crystal, space group, system, functional, remark, result
Si, No. 227, "periodically ordered alloy containing 1 B_Si per 8 Si lattice sites, neutral Si7B cell of symmetry P-43m, in shear on (111) along [11-2], other stresses relaxed", r2SCAN, -, relative volume change at 38.5% shear strain -3.3 %
TiN, No. 225, "in shear on (111) along [-1-12], other stresses relaxed", r2SCAN, -, relative volume change at 1.4% shear strain 0.0 %; relative volume change at 3.5% shear strain 0.1 %; relative volume change at 7% shear strain 0.4 %; relative volume change at 10.5% shear strain 0.9 %; relative volume change at 14% shear strain 1.6 %
AlN, No. 186, "periodically ordered alloy containing 1 Si_Al per 8 Al lattice sites, wurtzite structure, neutral Al7SiN8 cell of symmetry P3m1, in shear on (10-10) along [-12-10], other stresses relaxed", r2SCAN, -, relative volume change at 1.4% shear strain 0.0 %; relative volume change at 3.5% shear strain 0.0 %; relative volume change at 7% shear strain 0.0 %; relative volume change at 10.5% shear strain -0.1 %; relative volume change at 14% shear strain -0.3 %; relative volume change at 17.5% shear strain -0.6 %
C, No. 227, "in compression along [111], other stresses relaxed", r2SCAN, -, relative volume change at 12% compressive strain -10.3 %; relative volume change at 14% compressive strain -11.8 %; relative volume change at 16% compressive strain -13.3 %; relative volume change at 18% compressive strain -14.7 %; relative volume change at 20% compressive strain -15.9 %; relative volume change at 22% compressive strain -17.0 %
CeO2, Fm-3m, "fluorite-type structure, in tension along [111], other stresses relaxed", r2SCAN, -, dilatation at 15% applied strain in tension 6.5 %; dilatation at 17.5% applied strain in tension 8.0 %; dilatation at 20% applied strain in tension 9.6 %
Ti, No. 194, "in shear on (0001) along [1-100], other stresses relaxed", r2SCAN, "in r2SCAN the structure is unstable, or nearly so, even before it's strained", relative volume change at 1.4% shear strain 0.0 %; relative volume change at 3.5% shear strain 0.0 %; relative volume change at 7% shear strain -0.1 %; relative volume change at 10.5% shear strain -0.1 %; relative volume change at 14% shear strain -0.2 %; relative volume change at 17.5% shear strain -0.3 %
SiO2, No. 152, "α-quartz structure, in compression along [0001], other stresses relaxed", r2SCAN, -, relative volume change at 0.8% compressive strain -0.6 %; relative volume change at 2% compressive strain -1.4 %; relative volume change at 4% compressive strain -2.6 %; relative volume change at 6% compressive strain -3.4 %; relative volume change at 8% compressive strain -4.2 %; relative volume change at 10% compressive strain -4.6 %
GaN, No. 186, "wurtzite structure, in uniaxial strain normal to (10-10), lateral lattice held", r2SCAN, -, dilatation at 16.2% applied strain in tension 16.2 %; dilatation at 18% applied strain in tension 18.0 %; dilatation at 21% applied strain in tension 21.0 %
GaAs, No. 216, "under a constant hydrostatic pressure of 4 GPa, in shear on (111) along [11-2], other stresses relaxed, stress and strain counted from the hydrostatic state", r2SCAN, -, relative volume change at 1.4% shear strain 0.0 %; relative volume change at 3.5% shear strain 0.0 %; relative volume change at 7% shear strain -0.1 %; relative volume change at 10.5% shear strain -0.2 %; relative volume change at 14% shear strain -0.4 %; relative volume change at 17.5% shear strain -0.6 %
LiTaO3, No. 161, "LiNbO3-type structure, in hydrostatic tension", r2SCAN, -, ΔV/V0 at an average linear strain of 0.8% 2.4 %; ΔV/V0 at an average linear strain of 2% 6.1 %; ΔV/V0 at an average linear strain of 4% 12.5 %; ΔV/V0 at an average linear strain of 4.5% 14.1 %; ΔV/V0 at an average linear strain of 5% 15.7 %; ΔV/V0 at an average linear strain of 5.4% 17.0 %
TaN, No. 187, "WC-type structure, under a constant hydrostatic pressure of 4 GPa, in tension along [0001], other stresses relaxed, stress and strain counted from the hydrostatic state", r2SCAN, past the first instability in r2SCAN, dilatation at 17.5% applied strain in tension 13.2 %; dilatation at 20% applied strain in tension 15.4 %; dilatation at 22.5% applied strain in tension 17.7 %; dilatation at 25% applied strain in tension 19.9 %; dilatation at 27.5% applied strain in tension 22.3 %; dilatation at 30% applied strain in tension 24.7 %
SiC, No. 186, "4H polytype, in compression along [2-1-10], other stresses relaxed", r2SCAN, past the first instability in r2SCAN, relative volume change at 18% compressive strain -14.6 %; relative volume change at 20% compressive strain -15.2 %; relative volume change at 21% compressive strain -15.3 %; relative volume change at 22% compressive strain -15.0 %
Al2O3, No. 167, "corundum-type structure, in biaxial tension in (11-20), equal strains in the plane, free along its normal", r2SCAN, -, ΔV/V0 at 0.8% biaxial strain 1.2 %; ΔV/V0 at 2% biaxial strain 2.9 %; ΔV/V0 at 4% biaxial strain 5.8 %; ΔV/V0 at 6% biaxial strain 8.6 %; ΔV/V0 at 8% biaxial strain 11.4 %
Ta, No. 229, "in biaxial tension in (100), equal strains in the plane, free along its normal", r2SCAN, -, ΔV/V0 at 5% biaxial strain 2.7 %; ΔV/V0 at 6% biaxial strain 3.5 %; ΔV/V0 at 8% biaxial strain 5.7 %; ΔV/V0 at 10% biaxial strain 8.4 %; ΔV/V0 at 12% biaxial strain 11.0 %; ΔV/V0 at 14% biaxial strain 13.6 %
Fe, No. 229, "in tension along [100], other stresses relaxed", PBEsol, -, dilatation at 1% applied strain in tension 0.3 %; dilatation at 2.5% applied strain in tension 0.7 %; dilatation at 5% applied strain in tension 1.5 %; dilatation at 7.5% applied strain in tension 2.3 %; dilatation at 10% applied strain in tension 2.9 %; dilatation at 12.5% applied strain in tension 3.5 %
Ag, Fm-3m, "in shear on (110) along [1-10], other stresses relaxed", r2SCAN, -, relative volume change at 1.4% shear strain 0.0 %; relative volume change at 3.5% shear strain 0.0 %; relative volume change at 7% shear strain 0.1 %; relative volume change at 10.5% shear strain 0.2 %; relative volume change at 12.2% shear strain 0.3 %; relative volume change at 14% shear strain 0.3 %
CoSi2, No. 225, "fluorite-type structure, under a constant hydrostatic tension of 2 GPa, in tension along [111], other stresses relaxed, stress and strain counted from the hydrostatic state", r2SCAN, the structure may change to another form before the highest stress, dilatation at 22.5% applied strain in tension 10.8 %
InP, No. 216, in hydrostatic tension, r2SCAN, -, ΔV/V0 at an average linear strain of 0.8% 2.4 %; ΔV/V0 at an average linear strain of 2% 6.1 %; ΔV/V0 at an average linear strain of 4% 12.5 %; ΔV/V0 at an average linear strain of 6% 19.1 %; ΔV/V0 at an average linear strain of 8% 26.0 %; ΔV/V0 at an average linear strain of 10% 33.1 %
Rh, Fm-3m, "in biaxial tension in (111), equal strains in the plane, free along its normal", r2SCAN, "run without spin, though a magnetic state lies lower at the highest stress", ΔV/V0 at 0.8% biaxial strain 1.2 %; ΔV/V0 at 2% biaxial strain 2.9 %; ΔV/V0 at 4% biaxial strain 5.9 %; ΔV/V0 at 6% biaxial strain 8.8 %; ΔV/V0 at 8% biaxial strain 11.7 %
WSi2, I4/mmm, "C11b structure, in shear on (001) along [100], other stresses relaxed", r2SCAN, -, relative volume change at 21% shear strain 3.2 %
MoSi2, No. 139, "C11b structure, in tension along [110], other stresses relaxed", r2SCAN, -, dilatation at 1% applied strain in tension 0.8 %; dilatation at 2.5% applied strain in tension 1.9 %; dilatation at 5% applied strain in tension 3.9 %; dilatation at 7.5% applied strain in tension 5.9 %; dilatation at 10% applied strain in tension 7.9 %
NiSi, No. 62, "MnP-type structure, axes b < a < c, in biaxial tension in (010), equal strains in the plane, free along its normal", r2SCAN, -, ΔV/V0 at 4% biaxial strain 1.1 %; ΔV/V0 at 6% biaxial strain 1.4 %; ΔV/V0 at 8% biaxial strain 1.5 %; ΔV/V0 at 10% biaxial strain 2.4 %; ΔV/V0 at 12% biaxial strain 3.8 %; ΔV/V0 at 14% biaxial strain 5.4 %
W, No. 229, "in shear on (001) along [100], other stresses relaxed", r2SCAN, -, relative volume change at 21% shear strain 2.4 %; relative volume change at 23.7% shear strain 3.1 %; relative volume change at 24.5% shear strain 3.3 %; relative volume change at 25.4% shear strain 3.5 %; relative volume change at 26.2% shear strain 3.8 %; relative volume change at 28% shear strain 3.6 %
Si3N4, No. 176, "β-Si3N4-type structure, in shear on (10-10) along [-12-10], other stresses relaxed", r2SCAN, "past the peak, where the crystal may have given way", relative volume change at 27.1% shear strain -4.6 %
Ga2O3, C2/m, "β-gallia-type structure, axes b < c < a, β = 104°, in shear on (001) along [010], other stresses relaxed", r2SCAN, -, relative volume change at 1.4% shear strain 0.0 %; relative volume change at 3.5% shear strain 0.1 %; relative volume change at 7% shear strain 0.3 %; relative volume change at 8.8% shear strain 0.5 %; relative volume change at 9.4% shear strain 0.7 %; relative volume change at 10.5% shear strain 1.0 %
NiAl, No. 221, "in biaxial tension in (110), equal strains in the plane, free along its normal", r2SCAN, -, ΔV/V0 at 0.8% biaxial strain 1.1 %; ΔV/V0 at 2% biaxial strain 2.7 %; ΔV/V0 at 4% biaxial strain 5.4 %; ΔV/V0 at 6% biaxial strain 8.0 %; ΔV/V0 at 8% biaxial strain 10.4 %; ΔV/V0 at 10% biaxial strain 12.6 %
Mo, No. 229, "in uniaxial strain normal to (100), lateral lattice held", r2SCAN, past the first instability in r2SCAN, dilatation at 12% applied strain in tension 12.0 %; dilatation at 15% applied strain in tension 15.0 %; dilatation at 18% applied strain in tension 18.0 %; dilatation at 21% applied strain in tension 21.0 %; dilatation at 24% applied strain in tension 24.0 %; dilatation at 27% applied strain in tension 27.0 %
BN, F-43m, "in tension along [111], other stresses relaxed", r2SCAN, -, dilatation at 1% applied strain in tension 0.9 %; dilatation at 2.5% applied strain in tension 2.2 %; dilatation at 5% applied strain in tension 4.3 %; dilatation at 7.5% applied strain in tension 6.5 %; dilatation at 8.8% applied strain in tension 7.5 %; dilatation at 9.5% applied strain in tension 8.2 %
Ir, No. 225, "under a constant hydrostatic tension of 2 GPa, in tension along [111], other stresses relaxed, stress and strain counted from the hydrostatic state", r2SCAN, past the first instability in r2SCAN, dilatation at 22.5% applied strain in tension 15.1 %
TiSi2, No. 70, "C54 structure, axes b < a < c, in shear on (001) along [010], other stresses relaxed", r2SCAN, past the first instability in r2SCAN, relative volume change at 24.5% shear strain 1.2 %; relative volume change at 28% shear strain 1.5 %
Ru, No. 194, "under a constant hydrostatic pressure of 4 GPa, in tension along [2-1-10], other stresses relaxed, stress and strain counted from the hydrostatic state", r2SCAN, -, dilatation at 13.8% applied strain in tension 5.7 %; dilatation at 15% applied strain in tension 5.8 %
Ge, Fd-3m, "in shear on (111) along [1-10], other stresses relaxed", r2SCAN, -, relative volume change at 1.4% shear strain 0.0 %; relative volume change at 3.5% shear strain 0.0 %; relative volume change at 7% shear strain 0.0 %; relative volume change at 10.5% shear strain 0.0 %; relative volume change at 14% shear strain 0.0 %; relative volume change at 17.5% shear strain -0.2 %